Calculated properties

AlZr3N2 (P6_3/mmc, #194), (10-10) surface plane; r2SCAN (remark: on (10−10), with the saddle 0.22 eV below the gas); kinetic barrier to dissociative adsorption of H2 gas with the r2SCAN meta-GGA 0 eV
Y2Zr2N3 (C2/m, #12), (31-1) surface plane; r2SCAN (remark: on (31−1), next to Zr); kinetic barrier to dissociative adsorption of H2 gas with the r2SCAN meta-GGA 0.026 eV
CdAlBiTe (R3m, #160), (11-20) surface plane; r2SCAN (remark: on (11−20), next to Al and Bi); kinetic barrier to dissociative adsorption of H2 gas with the r2SCAN meta-GGA 0.981 eV; r2SCAN energy of H2 fragments coadsorbed on neighboring sites 0.19 eV; r2SCAN transition-state energy for H2 dissociation 0.98 eV
Sc4AlN3 (P6_3/mmc, #194), (10-10) surface plane; the study of a molecule's splitting in DFT (r2SCAN, on a path from the gas that only a learned potential relaxed) (remark: on (10−10)); kinetic barrier to dissociative adsorption of H2 gas with the r2SCAN meta-GGA 0 eV
CuAuSn (I4/mmm, #139), (001) surface plane; r2SCAN (remark: on (001), next to Au and Sn); kinetic barrier to dissociative adsorption of H2 gas with the r2SCAN meta-GGA 1.127 eV; r2SCAN energy of H2 fragments coadsorbed on neighboring sites 0.70 eV; r2SCAN transition-state energy for H2 dissociation 1.13 eV
Cu5Sn2Te7 (C2, #5), (102) surface plane; r2SCAN (remark: on (102), next to Sn and Te); kinetic barrier to dissociative adsorption of H2 gas with the r2SCAN meta-GGA 0.79 eV; r2SCAN transition-state energy for H2 dissociation 0.79 eV; r2SCAN energy of H2 fragments coadsorbed on neighboring sites 0.28 eV
Ag3PTe4 (Pmn2_1, #31), (110) surface plane; r2SCAN (remark: on (110), next to Te); kinetic barrier to dissociative adsorption of H2 gas with the r2SCAN meta-GGA 1.431 eV; r2SCAN energy of H2 fragments coadsorbed on neighboring sites 1.35 eV; r2SCAN transition-state energy for H2 dissociation 1.43 eV
Co2AlSi2 (P-3m1, #164), (11-20) surface plane; r2SCAN (remark: on (11−20), nearest to Co); kinetic barrier to dissociative adsorption of H2 gas with the r2SCAN meta-GGA 0.044 eV; r2SCAN transition-state energy for H2 dissociation 0.04 eV
Zr4Cu3 (I4/mmm, #139), (001) surface plane; r2SCAN (remark: on (001), nearest to Cu); kinetic barrier to dissociative adsorption of H2 gas with the r2SCAN meta-GGA 0.25 eV; r2SCAN transition-state energy for H2 dissociation 0.25 eV
chalcopyrite BeGeAs2, (110) surface plane; r2SCAN (remark: on (110), nearest to As and Ge); kinetic barrier to dissociative adsorption of H2 gas with the r2SCAN meta-GGA 0.473 eV; r2SCAN transition-state energy for H2 dissociation 0.47 eV
MnAl2 (P4/mmm, #123), (001) surface plane; r2SCAN (remark: on (001), nearest to Al); kinetic barrier to dissociative adsorption of H2 gas with the r2SCAN meta-GGA 0.45 eV; r2SCAN transition-state energy for H2 dissociation 0.45 eV
ScSnO (P4/nmm, #129), (102) surface plane; r2SCAN (remark: on (102), next to Sc); kinetic barrier to dissociative adsorption of H2 gas with the r2SCAN meta-GGA 0.545 eV; kinetic barrier to dissociation of surface-bound H2 with the r2SCAN meta-GGA 0.71 eV; r2SCAN transition-state energy for H2 dissociation 0.54 eV
K2PbTe2 (Cmc21), (130) surface; r2SCAN (remark: on (130), next to K, Pb and Te); kinetic barrier to dissociative adsorption of H2 gas with the r2SCAN meta-GGA 1.131 eV; r2SCAN energy of H2 fragments coadsorbed on neighboring sites 0.93 eV; r2SCAN transition-state energy for H2 dissociation 1.13 eV
Sr2Ge (Fm-3m, #225), (111) surface plane; r2SCAN (remark: on (111), next to Ge and Sr); kinetic barrier to dissociative adsorption of H2 gas with the r2SCAN meta-GGA 0.286 eV; r2SCAN transition-state energy for H2 dissociation 0.29 eV; r2SCAN energy of H2 fragments coadsorbed on neighboring sites -0.19 eV
Li3In2 (R-3m, #166), (0001) surface plane; r2SCAN (remark: on (0001), next to In and Li); kinetic barrier to dissociative adsorption of H2 gas with the r2SCAN meta-GGA 0.358 eV; r2SCAN transition-state energy for H2 dissociation 0.36 eV; r2SCAN energy of H2 fragments coadsorbed on neighboring sites -0.54 eV
Ca3Ni4Ge4 (I-43m, #217), (310) surface plane; the study of a molecule's splitting in DFT (r2SCAN, on a path from the gas that only a learned potential relaxed) (remark: on the NiGe side of (310)); kinetic barrier to dissociative adsorption of H2 gas with the r2SCAN meta-GGA 0 eV
TmMg7 (Cmcm, #63), (010) surface plane; r2SCAN (remark: on (010), nearest to Mg); kinetic barrier to dissociative adsorption of H2 gas with the r2SCAN meta-GGA 0.71 eV; r2SCAN transition-state energy for H2 dissociation 0.71 eV
wurtzite MgSe (P6_3mc, #186), (11-20) surface plane; r2SCAN (remark: on (11−20), next to Mg and Se); kinetic barrier to dissociative adsorption of H2 gas with the r2SCAN meta-GGA 1.887 eV; kinetic barrier to dissociation of surface-bound H2 with the r2SCAN meta-GGA 2.01 eV; r2SCAN transition-state energy for H2 dissociation 1.89 eV; r2SCAN energy of H2 fragments coadsorbed on neighboring sites 1.30 eV
RbNi2In9 (P6/mmm, #191), (0001) surface plane; r2SCAN (remark: on the RbNi2In3 side of (0001), nearest to Ni); kinetic barrier to dissociative adsorption of H2 gas with the r2SCAN meta-GGA 0.261 eV
Zr4Cu2In5 (P2/m, #10), (10-1) surface plane; r2SCAN (remark: on (10−1), with the saddle 0.15 eV below the gas); kinetic barrier to dissociative adsorption of H2 gas with the r2SCAN meta-GGA 0 eV
Ca2Ir2Si (C2/c), (11-1) surface; the study of a molecule's splitting in DFT (r2SCAN, on a path from the gas that only a learned potential relaxed) (remark: on (11−1)); kinetic barrier to dissociative adsorption of H2 gas with the r2SCAN meta-GGA 0 eV
Mn7InN2 (P4/mmm, #123), (001) surface plane; r2SCAN (remark: on the Mn2N side of (001), next to Mn); kinetic barrier to dissociative adsorption of H2 gas with the r2SCAN meta-GGA 0.61 eV; r2SCAN energy of H2 fragments coadsorbed on neighboring sites 0.13 eV; r2SCAN transition-state energy for H2 dissociation 0.61 eV
Pb3Ti2O7 (Cmc2_1, #36), (100) surface plane; r2SCAN (remark: on (100), nearest to O); kinetic barrier to dissociative adsorption of H2 gas with the r2SCAN meta-GGA 0.752 eV; r2SCAN transition-state energy for H2 dissociation 0.75 eV
MgZn2S3 (Cmc2_1, #36), (010) surface plane; r2SCAN (remark: on (010), next to Mg and S); kinetic barrier to dissociative adsorption of H2 gas with the r2SCAN meta-GGA 0.872 eV; kinetic barrier to dissociation of surface-bound H2 with the r2SCAN meta-GGA 1.04 eV; r2SCAN transition-state energy for H2 dissociation 0.87 eV; r2SCAN energy of H2 fragments coadsorbed on neighboring sites 0.86 eV